Computed values

* Bi2 Rb3 Sb1 Te6 (space group C2/m, No. 12): r2SCAN+rVV10 shifted to the HSE06 gap calculated optical absorption onset relative to Eg 0.45 eV, threshold energy for direct absorption of 10 per micrometer 2.03 eV, absorption coefficient at 589 nm from direct transitions 13 per μm, ideal solar conversion efficiency of a 0.5 micron thick PV cell without phonon-assisted absorption 19.7 %
* Cl6 Na1 Tc1 Tl1 (space group P-31c, No. 163): r2SCAN+rVV10 shifted to the HSE06 gap calculated optical absorption onset relative to Eg 0.08 eV, threshold energy for direct absorption of 10 per micrometer 2.77 eV, absorption coefficient at 589 nm from direct transitions 0.00 per μm, ideal solar conversion efficiency of a 0.5 micron thick PV cell without phonon-assisted absorption 10.3 %
* Ag2 K2 Te4 Ti1 (space group C222, No. 21): r2SCAN+rVV10 shifted to the HSE06 gap calculated optical absorption onset relative to Eg 0.48 eV, threshold energy for direct absorption of 10 per micrometer 2.30 eV, absorption coefficient at 589 nm from direct transitions 2.7 per μm, ideal solar conversion efficiency of a 0.5 micron thick PV cell without phonon-assisted absorption 19.5 %
* Cd1 Cl1 Te1 Tl1 (space group P3m1, No. 156): r2SCAN+rVV10 shifted to the HSE06 gap calculated optical absorption onset relative to Eg 0.07 eV, threshold energy for direct absorption of 10 per micrometer 3.16 eV, absorption coefficient at 589 nm from direct transitions 0.00 per μm, ideal solar conversion efficiency of a 0.5 micron thick PV cell without phonon-assisted absorption 11.6 %
* Cs2 Pa1 Rb1 Se4 (space group P2/m, No. 10): r2SCAN+rVV10 shifted to the HSE06 gap calculated optical absorption onset relative to Eg 0.30 eV, threshold energy for direct absorption of 10 per micrometer 2.99 eV, absorption coefficient at 589 nm from direct transitions 0.00 per μm, ideal solar conversion efficiency of a 0.5 micron thick PV cell without phonon-assisted absorption 10.9 %
* RaReO4 (space group I41/a): r2SCAN shifted to the HSE06 gap calculated optical absorption onset relative to Eg 0.08 eV, threshold energy for direct absorption of 10 per micrometer 5.71 eV, absorption coefficient at 589 nm from direct transitions 0.00 per μm, ideal solar conversion efficiency of a 0.5 micron thick PV cell without phonon-assisted absorption 14.5 %
* K2 Pu1 S6 Y2 (space group C2/m, No. 12): r2SCAN+rVV10 shifted to the HSE06 gap calculated optical absorption onset relative to Eg 0.18 eV, threshold energy for direct absorption of 10 per micrometer 3.49 eV, absorption coefficient at 589 nm from direct transitions 0.00 per μm, ideal solar conversion efficiency of a 0.5 micron thick PV cell without phonon-assisted absorption 15.2 %
* tetradymite-type Bi2Te2Se (space group R-3m): r2SCAN+rVV10 shifted to the HSE06 gap calculated optical absorption onset relative to Eg 0.41 eV, threshold energy for direct absorption of 10 per micrometer 1.56 eV, absorption coefficient at 589 nm from direct transitions 45 per μm, ideal solar conversion efficiency of a 0.5 micron thick PV cell without phonon-assisted absorption 18.2 %
* SnTe2Se6 (space group C2/m): r2SCAN+rVV10 shifted to the HSE06 gap calculated optical absorption onset relative to Eg 0.42 eV, threshold energy for direct absorption of 10 per micrometer 1.45 eV, absorption coefficient at 589 nm from direct transitions 35 per μm, ideal solar conversion efficiency of a 0.5 micron thick PV cell without phonon-assisted absorption 13.9 %
* Ga1 O6 V2 (space group Cm, No. 8): r2SCAN+U shifted to the HSE06 gap calculated optical absorption onset relative to Eg 0.07 eV, threshold energy for direct absorption of 10 per micrometer 2.54 eV, absorption coefficient at 589 nm from direct transitions 2.2 per μm, ideal solar conversion efficiency of a 0.5 micron thick PV cell without phonon-assisted absorption 21.8 %
* Al1 As2 In1 (space group R3m, No. 160): r2SCAN+rVV10 shifted to the HSE06 gap calculated optical absorption onset relative to Eg 0.10 eV, threshold energy for direct absorption of 10 per micrometer 2.72 eV, absorption coefficient at 589 nm from direct transitions 3.9 per μm, ideal solar conversion efficiency of a 0.5 micron thick PV cell without phonon-assisted absorption 29.0 %
* Rb2Sn2SbAs (space group P3m1): r2SCAN+rVV10 shifted to the HSE06 gap calculated optical absorption onset relative to Eg 0.07 eV, threshold energy for direct absorption of 10 per micrometer 1.94 eV, absorption coefficient at 589 nm from direct transitions 17 per μm, ideal solar conversion efficiency of a 0.5 micron thick PV cell without phonon-assisted absorption 13.0 %
* Cs2Np2ZrSe6 (space group C2/m): r2SCAN+rVV10 shifted to the HSE06 gap calculated optical absorption onset relative to Eg 0.46 eV, threshold energy for direct absorption of 10 per micrometer 1.66 eV, absorption coefficient at 589 nm from direct transitions 32 per μm, ideal solar conversion efficiency of a 0.5 micron thick PV cell without phonon-assisted absorption 19.6 %
* Ag2 Ba1 Se2 (space group Pnma, No. 62): r2SCAN+rVV10 shifted to the HSE06 gap calculated optical absorption onset relative to Eg 0.07 eV, threshold energy for direct absorption of 10 per micrometer 2.17 eV, absorption coefficient at 589 nm from direct transitions 9.1 per μm, ideal solar conversion efficiency of a 0.5 micron thick PV cell without phonon-assisted absorption 30.1 %
* Rb5OIBr2 (space group Immm): r2SCAN+rVV10 shifted to the HSE06 gap calculated optical absorption onset relative to Eg 0.82 eV, threshold energy for direct absorption of 10 per micrometer 5.57 eV, absorption coefficient at 589 nm from direct transitions 0.093 per μm, ideal solar conversion efficiency of a 0.5 micron thick PV cell without phonon-assisted absorption 6.1 %
* Ag1 Ho1 S2 (space group P4_12_12, No. 92): r2SCAN shifted to the HSE06 gap (remark: 4f levels left out) calculated optical absorption onset relative to Eg 0.32 eV, threshold energy for direct absorption of 10 per micrometer 3.49 eV, absorption coefficient at 589 nm from direct transitions 0.00 per μm, ideal solar conversion efficiency of a 0.5 micron thick PV cell without phonon-assisted absorption 5.4 %